First-principles data

| formula | system | method | remark | result |
|---|---|---|---|---|
| α-Al2O3 (0001) (hydroxylated, bridging OH: 15.3 nm⁻²) | C atom (in a molecule with no bond to the surface; bonded to H and 2 C; one of 5 alike) of intact adsorbed PhSH, coverage 0.73 × 10¹⁴ cm⁻² | HSE06 ΔSCF on r2SCAN+rVV10 geometries | its lab check passed, but had no case like this | core-level C 1s binding energy (from the vacuum level of the adsorbate-free surface, calibrated to one measured line) 289.45 eV |
| clean Ge(100)-p(2×2) surface with asymmetric dimers | C atom (in CH3; bonded to 3 H, and to Ge of the surface) of the adsorbed product of the step InMe3 → InMe2* + Me*, coverage 0.78 × 10¹⁴ cm⁻² | PBEsol ΔSCF on r2SCAN+rVV10 geometries | its lab check passed, but had no case like this; the product may have lower forms | core-level C 1s binding energy (from the vacuum level of the adsorbate-free surface, calibrated to one measured line) 288.61 eV |
| hydroxylated monoclinic ZrO2(-111), with 4.5 bridging OH per nm² | C atom (bonded to 3 H and C) of intact adsorbed HexSH, coverage 0.75 per nm² | PBEsol ΔSCF on r2SCAN+rVV10 geometries | its lab check passed, but had no case like this; at best metastable, as a reacted form is lower | core-level C 1s binding energy (from the vacuum level of the adsorbate-free surface, calibrated to one measured line) 289.47 eV |
| amorphous HfO2 with 6.7 F per nm² | C atom (bonded to 3 H and C; one of 2 alike) of intact adsorbed iPrOH, coverage 0.84 per nm² | HSE06 ΔSCF on r2SCAN+rVV10 geometries | its lab check passed, but had no case like this; one small patch, and a learned potential made the glass; the surface is metastable, as it has a lower form; a bond of the surface opens | core-level C 1s binding energy (from the vacuum level of the adsorbate-free surface, calibrated to one measured line) 290.87 eV |
| OH-terminated α-cristobalite SiO2(101) bearing 4.9 single Si–OH groups per square nanometer | C atom (in C5H5MgO3; bonded to H and 2 C; C-C 1.34 to 1.47 Å) of the adsorbed product of the step O-Mg(C5H5)* + O3 → O-Mg(C5H5O3)* (earlier: MgCp2 binds at O-H and loses Cp as CpH), coverage 0.61 × 10¹⁴ cm⁻² | r2SCAN ΔSCF on r2SCAN+rVV10 geometries | its lab check passed, but had no case like this; the product may have lower forms | core-level C 1s binding energy (from the vacuum level of the adsorbate-free surface, calibrated to one measured line) 289.43 eV |
| β-Si3N4(0001) with 6.0 OH and 6.0 NH per nm² | C atom (bonded to H, 2 C and Mg; one of 10 alike) of intact adsorbed MgCp2, coverage 0.67 per nm² | r2SCAN ΔSCF on r2SCAN+rVV10 geometries | its lab check passed, but had no case like this; the surface is metastable, as it has a lower form | core-level C 1s binding energy (from the vacuum level of the adsorbate-free surface, calibrated to one measured line) 288.88 eV |
| hydroxylated anatase TiO2(001), with 4.7 terminal OH per nm² | C atom (bonded to 3 H and Al; one of 2 alike) of intact adsorbed AlMe2Cl, coverage 0.78 per nm² | PBEsol ΔSCF on r2SCAN+rVV10 geometries | its lab check passed, but had no case like this; the real surface's full reconstruction is left out; at best metastable, as a reacted form is lower | core-level C 1s binding energy (from the vacuum level of the adsorbate-free surface, calibrated to one measured line) 288.45 eV |
| clean Ru(0001) | C atom (bonded to 3 H and O) of intact adsorbed Hf(MeCp)2Me(OMe), coverage 0.63 × 10¹⁴ cm⁻² | RPBE ΔSCF on r2SCAN+rVV10 geometries | its lab check passed, but had no case like this; partly dissociated, with a bond stretched by over 18%; at best metastable, as a reacted form is lower | core-level C 1s binding energy (from the Fermi level, calibrated to one measured line) 285.94 eV |
| hydroxyl-terminated hexagonal La2O3(0001) with a surface OH density of 10.0 nm⁻² | C atom (in C2H5Zn; bonded to 3 H and C) of the adsorbed product of the step O-H* + ZnEt2 → O-ZnEt* + C2H6, coverage 0.83 × 10¹⁴ cm⁻² | PBEsol ΔSCF on r2SCAN+rVV10 geometries | its lab check passed, but had no case like this; one of several forms of this termination; the surface is metastable, as it has a lower form; the product may have lower forms; a little less sure, as it converged slowly | core-level C 1s binding energy (from the vacuum level of the adsorbate-free surface, calibrated to one measured line) 288.68 eV |
| clean Mo(110) | C atom (bonded to H, 2 C and Ru, and to Mo of the surface) of intact adsorbed Ru(EtCp)2, coverage 0.89 × 10¹⁴ cm⁻² | r2SCAN ΔSCF on r2SCAN+rVV10 geometries | its lab check passed, but had no case like this; partly dissociated, with a bond stretched by over 18% | core-level C 1s binding energy (from the Fermi level, calibrated to one measured line) 284.18 eV |
| clean Si(111)(2×2), adatom–rest-atom model | C atom (in C2H4O2; bonded to 2 O and C, and to Si of the surface) of reacted acetic acid (inserted into a surface Si-Si bond), coverage 0.65 × 10¹⁴ cm⁻² | PBEsol ΔSCF on r2SCAN+rVV10 geometries | the real surface's full reconstruction is left out; other products may be lower | core-level C 1s binding energy (from the vacuum level of the adsorbate-free surface, calibrated to one measured line) 291.75 eV |
| bare Cu(111) | C atom (bonded to H, 2 C and Sc, and to Cu of the surface) of intact adsorbed ScCp3, coverage 1.14 per nm² | RPBE ΔSCF on r2SCAN+rVV10 geometries | its lab check passed, but had no case like this; partly dissociated, with a bond stretched by over 18% | core-level C 1s binding energy (from the Fermi level, calibrated to one measured line) 284.12 eV |